{"compound": "antimony-doped GeO2 in the rutile (P42/mnm) structure (Sb on 2.08% of Ge sites, 7.5×10²⁰ Sb atoms per cm³)", "system": "neutral dopants in a periodic supercell, undoped r2SCAN lattice parameters, without SOC", "method": "TASK on r2SCAN geometries", "remark": "not checked against measurements", "calculated band gap of the undoped host [eV]": 3.378}
{"compound": "non-crystalline Al2O3 layer over a non-crystalline InGaZnO4 underlayer", "system": "O atom (bonded to 2 Ga at 1.82 Å and 1 Zn at 1.92 Å; 3.0 Å from the defect's centre; 2.5 Å into the amorphous InGaZnO4 from the interface) at an O vacancy with added S (charge 0; 2.6 Å into the amorphous InGaZnO4 from the interface) in a stack", "method": "HSE06 ΔSCF", "remark": "atoms' shifts narrowly missed their lab check; one small model of the interface", "core-level O 1s binding-energy shift (relative to the mean line inside the amorphous InGaZnO4 without the defect) [eV]": 0.35}
{"compound": "C-doped tetragonal (P42/nmc) HfO2 with C on 1.56% of anion sites and charge-compensating O vacancies on 1.56% of O sites", "system": "no external stress, supercell composition Hf32CO62", "method": "HSE06", "remark": "the same calculation in r2SCAN+rVV10 missed its lab check; the tetragonal cell is distorted, and is tetragonal only on average; the cell is held, and may deform if free; functionals disagree widely", "mean static permittivity (at fixed strain)": 39.9, "lowest principal static permittivity (at fixed strain)": 19.1, "middle principal static permittivity (at fixed strain)": 40.3, "highest principal static permittivity (at fixed strain)": 60.4}
{"compound": "H2O2-mediated Al–O bond scission in the Al2O3 model cluster Al(OH)2(H2O)-OAl(OH)2(H2O) in water without cleavage of the etchant's O–O bond", "system": "3 additional explicit water molecules, 1 M etchant, pathway in which the metal first binds the incoming group", "method": "ωB97M-V/C-PCM//B3LYP-D4", "remark": "this method missed its lab check; the change with temperature is unreliable; the metal has fewer neighbors than in many solids, so may react far more easily than its film; the metal may hold too few waters; ωB97M-V's barriers on metals are below measured ones; forms with a further bridge, which can be much lower, were left out", "log10 of the Eyring rate per bond in s⁻¹ (80 °C, 1 mol/L of etchant)": 4.7}
{"compound": "α-quartz SiO2", "system": "N_O-Hf_Si, lowest formation energy configuration for each q", "method": "HSE06", "remark": "the supercell may bias an open shell's anisotropy; not checked against measurements", "slope of the formation energy with tensile biaxial strain in the (001) plane (charge +1, Fermi level at the valence band top) [meV/%]": -43, "slope of the formation energy with tensile strain under uniaxial stress along [100] (charge +1, Fermi level at the valence band top, minimum over orientations) [meV/%]": -102, "slope of the formation energy with tensile strain under uniaxial stress along [100] (charge +1, Fermi level at the valence band top, maximum over orientations) [meV/%]": 73}
{"compound": "gaseous Sc(allyl)3", "system": "name: tris(allyl)scandium", "method": "G0W0@ωB97X-D3(BJ)//ωB97X-D3(BJ)", "remark": "not checked against measurements", "binding energy of occupied level 7 (counted from the highest, with levels of like energy grouped) [eV]": 13.2, "binding energy of occupied level 8 (counted from the highest, with levels of like energy grouped) [eV]": 14.6, "binding energy of occupied level 9 (counted from the highest, with levels of like energy grouped) [eV]": 16.1, "binding energy of occupied level 10 (counted from the highest, with levels of like energy grouped) [eV]": 18.4, "binding energy of occupied level 11 (counted from the highest, with levels of like energy grouped) [eV]": 21.4, "binding energy of occupied level 12 (counted from the highest, with levels of like energy grouped) [eV]": 24.9}
{"compound": "α-In2Se3-type monolayer of In2S2Se (S-In-Se-In-S from the bottom)", "system": "centred-middle-anion AbCaB structure with octahedral metals, clamped to the polar lattice", "method": "r2SCAN", "remark": "not checked against measurements", "energy relative to the polar form [meV per 5-atom cell]": 15.06}
{"compound": "amorphous In-Ga oxide (In:Ga = 1:1)", "system": "O atom (neighbours Ga at 1.87 Å (which has 4 O), In at 2.00 Å (4 O), In at 2.25 Å (5 O); 2.16 Å from the defect) at an O vacancy (charge +2; the missing O was bonded to 3 In and 1 Ga; nearest metals In at 2.3 Å, Ga at 2.4 Å, In at 2.6 Å, In at 2.8 Å and In at 3.8 Å), 1 eV broadening, energy scale calibrated to ZnO's measured peak", "method": "r2SCAN with half a core hole", "remark": "such values missed their lab check; a learned potential made the glass", "onset of the O K-edge absorption (where the cross-section reaches 0.25 Mb) [eV]": 530.91, "centroid of the O K-edge absorption (over 528 to 548 eV) [eV]": 538.46, "peak energy of the O K-edge absorption (1st of 4 peaks) [eV]": 533.2, "peak energy of the O K-edge absorption (2nd of 4 peaks) [eV]": 534.9, "peak energy of the O K-edge absorption (3rd of 4 peaks) [eV]": 540.0, "peak energy of the O K-edge absorption (4th of 4 peaks) [eV]": 546.1}
{"compound": "OH-terminated anatase TiO2(001) (4.7 terminal OH nm⁻²)", "system": "surface Ti atom (bonded to 5 O, and to O of the adsorbate; 1.5 Å below the adsorbate-free surface's top heavy atom) beside the adsorbed product of the step O-Ti(OtBu)3* + H2O → O-Ti(OH)(OtBu)2* + tBuOH (earlier: Ti(OtBu)4 binds at O-H and loses OtBu as tBuOH), surface concentration Γ = 0.78 nm⁻²", "method": "r2SCAN ΔSCF on r2SCAN+rVV10 geometries", "remark": "its lab check passed, but had no case like this; the real surface's full reconstruction is left out; its calibration, in a metal, may not carry over; the product may have lower forms; less sure for a transition metal in a compound", "core-level Ti 2p3/2 binding energy (from the vacuum level of the adsorbate-free surface, calibrated to one measured line) [eV]": 463.40}
{"compound": "amorphous Ta2O5 with 4.7 OH per nm²", "system": "O atom (in C2H3O2; bonded to C, and to Ta of the surface) of reacted acetic acid (split into C2H3O2 (on Ta) and H (on O)), coverage 0.79 per nm²", "method": "r2SCAN ΔSCF on r2SCAN+rVV10 geometries", "remark": "not checked against measurements; one small patch, and a learned potential made the glass; the surface is metastable, as it has a lower form; other products may be lower", "core-level O 1s binding-energy shift (relative to O bonded to C in gaseous AcOH) [eV]": -1.78, "initial-state part of the O 1s shift (relative to O bonded to C in gaseous AcOH) [eV]": 0.27, "final-state (screening) part of the O 1s shift (relative to O bonded to C in gaseous AcOH) [eV]": -2.05}
{"compound": "Si3N4 on the polar faces of GaN", "system": "Si atom (bonded to 3 N at 1.73 to 1.80 Å; 1.7 Å from the defect's centre; 4.5 Å into the amorphous Si3N4 from the interface at the Ga face (0001) of GaN) at an N vacancy (charge 0; spin moment 1 μB; 3.4 Å into the amorphous Si3N4 from the interface at the Ga face (0001) of GaN) in a stack", "method": "PBEsol ΔSCF on HSE06 geometries", "remark": "atoms' shifts narrowly missed their lab check; one small model of the interface; the mean of any spin-split line; the frozen core made Si's shifts 12% too large in test molecules", "core-level Si 2p binding-energy shift (relative to the mean line inside the amorphous Si3N4 without the defect) [eV]": -0.77}
{"compound": "NH3-promoted aqueous-phase hydrolysis of the Si-O linkage in the Si(OSiH3)(OH)F-OSiH3 cluster representing SiO2", "system": "3 additional explicit H₂O, etchant at 1 mol L⁻¹, associative reaction path", "method": "ωB97M-V/SMD//B3LYP-D4", "remark": "this method missed its lab check", "Gibbs energy of the reactant complex relative to the separated reactants (25 °C) [kJ/mol]": 5.2, "Gibbs energy of the first transition state relative to the separated reactants (Si-O forms and H transfer, 25 °C) [kJ/mol]": 42.9, "Gibbs energy of the intermediate relative to the separated reactants (adduct, 25 °C) [kJ/mol]": 6.5, "Gibbs energy of the second transition state relative to the separated reactants (Si-O breaks, 25 °C) [kJ/mol]": 48.1, "Gibbs energy of the product complex relative to the separated reactants (25 °C) [kJ/mol]": 15.1}
{"compound": "non-crystalline SiO2 layer over a non-crystalline InGaZnO4 underlayer", "system": "Si atom (bonded to 3 O at 1.58 to 1.69 Å and 1 F at 1.61 Å; bonded to the added F; 0.3 Å into the amorphous SiO2 from the interface) at an O vacancy with added H and F (charge +2; 0.3 Å into the amorphous InGaZnO4 from the interface) in a stack", "method": "HSE06 ΔSCF", "remark": "atoms' shifts narrowly missed their lab check; one small model of the interface; includes a wider rearrangement of the stack; the frozen core made Si's shifts 12% too large in test molecules", "core-level Si 2p binding-energy shift (relative to the mean line inside the amorphous SiO2 without the defect) [eV]": 0.99}
{"compound": "BiSbTe3", "space_group": "P2/m", "system": "Gd on Sb's site, an ordered alloy", "method": "DD-RSH-CAM", "remark": "this method missed its lab check", "only stable charge [e]": 0.00}
{"compound": "IrO2", "space_group": "P4_2/mnm", "system": "migration of the silicon interstitial", "method": "RPBE on r2SCAN geometries", "remark": "not checked against measurements", "migration barrier (along [001]) [eV]": 0.93, "migration barrier (in all three dimensions) [eV]": 1.34, "solution energy at the highest saddle (against bulk Si) [eV]": 1.73}
{"compound": "Te-doped 2H-WS2 (P63/mmc) with 1% of S sites substituted (3.7×10²⁰ cm⁻³)", "system": "non-SOC calculation, bulk layered phase, ordered array of charge-neutral dopants, undoped lattice constants from r2SCAN+rVV10", "method": "TASK on r2SCAN+rVV10 geometries", "remark": "not checked against measurements", "band velocity relative to the undoped band's (corrected for the array's band folding, conduction band, at the level that one electron per dopant would reach)": 1.02, "spectral weight kept by the unfolded band (conduction band, at the level that one electron per dopant would reach) [%]": 98, "share of the band on Te (conduction band, at the level that one electron per dopant would reach) [%]": 0.8, "share of the band on the replaced atom before doping (conduction band, at the level that one electron per dopant would reach) [%]": 0.3}
{"compound": "H diffusing outward at the Ru(0001) surface", "system": "weakest-bound of 9 H adatoms per supercell (15.7 atoms/nm²), from its preferred site 2.15 to 4.3 Å below the surface to its preferred subsurface site in the top 2.15 Å, others still adsorbed", "method": "rev-vdW-DF2", "remark": "not checked against measurements; not the effective barrier, as the route passes a lower minimum that would trap the atom", "energy of the saddle point relative to the starting site (without zero-point energy) [eV]": 0.67}
{"compound": "gaseous RuH(hfac)(CO)2", "system": "name: dicarbonyl(hexafluoroacetylacetonato)hydridoruthenium", "method": "ωB97M-V//ωB97X-D3(BJ)", "C 2p share of the extra electron's orbital in the relaxed anion [%]": 60, "O 2p share of the extra electron's orbital in the relaxed anion [%]": 29, "F 2p share of the extra electron's orbital in the relaxed anion [%]": 4, "share of the extra electron's orbital in the relaxed anion that lies outside the free atoms' occupied shells [%]": 4, "root-mean-square radius of the extra electron's orbital in the relaxed anion [Å]": 2.0}
{"compound": "P4̅m2 InAlP2 with Se at 6.8×10²⁰ cm⁻³ on 3.12% of P sites", "system": "chemically ordered alloy, periodic neutral impurities, r2SCAN lattice of the undoped host, spin-orbit coupling neglected", "method": "r2SCAN", "remark": "not checked against measurements", "dopant scattering potential for electrons (rms matrix element times cell volume, between states 1.11 Å⁻¹ apart and 0.14 eV from the band edge) [eV Å³]": 73}
{"compound": "TiSi2", "space_group": "Fddd", "system": "C54 structure, b < a < c, uniaxial strain perpendicular to (010), in-plane lattice parameters fixed", "method": "PBEsol", "remark": "not checked against measurements; in r2SCAN an instability sets in before the peak", "ideal strength in uniaxial strain (first peak of the true stress) [GPa]": 30.2, "engineering tensile strain at the peak stress [%]": 21}
{"compound": "(0001)-oriented α-Al2O3 with a hydroxylated surface (15.3 bridging OH sites/nm²)", "system": "ordered monolayer of the aminosilane C15H36N2Si (O-H* + R-SiMe2(NMe2) → O-SiMe2R* + HNMe2, R = 11-aminoundecyl), areal density 2.56 nm⁻², 2-molecule supercell", "method": "rev-vdW-DF2", "remark": "this kind of calculation missed its lab check; such changes were mostly too negative", "change in work function on coating (the step in the vacuum level, with no band bending) [eV]": 0.49}
{"compound": "bare (010) face of beta-Ga2O3", "system": "C atom (in C2H6N; bonded to 3 H and N; C-N 1.40 Å) of reacted SiH(NMe2)3 (split into C4H12N2Si (on Ga and O), H (on Ga) and C2H6N (on Ga)), surface concentration Γ = 0.73 nm⁻²", "method": "PBEsol ΔSCF on r2SCAN+rVV10 geometries", "remark": "its lab check passed, but had no case like this; the surface is metastable, as it has a lower form; other products may be lower", "core-level C 1s binding energy (from the vacuum level of the adsorbate-free surface, calibrated to one measured line) [eV]": 291.21}
{"compound": "rhombohedral LaAlO3", "space_group": "R-3c", "system": "Sr_La-Hf_Al, lowest formation energy configuration for each q", "method": "DD-r2SCAN", "remark": "rough, as the host's stress is far from linear; not checked against measurements", "pressure coefficient of the transition level's height above the valence band (+1/0) [meV/GPa]": -7, "pressure coefficient of the transition level's depth below the conduction band (+1/0) [meV/GPa]": -1}
{"compound": "H-covered Al0.25Ga0.75N(0001)-2×2 with N adatoms", "system": "reaction Mg(C5H5)2(g) + H* → MgC5H5* + C5H6(g) (exchange with a surface group; the molecule's C atom bonds to the surface group's H atom, and the rest of the molecule stays on the surface) at a surface N adatom, 1.04 nm² cell", "method": "ωB97M-V//r2SCAN+rVV10", "remark": "not checked against measurements; a higher saddle may lie on the way; one random arrangement of the alloy; the saddle covers only a later part of the step; the saddle covers only part of the step", "reverse barrier (from the adsorbed products) [eV]": 0.77}